First-principles data

Q: What does WC give for BaBi₂Cu₂La (No. 164)?
A: The calculated band gap is 0.00 eV.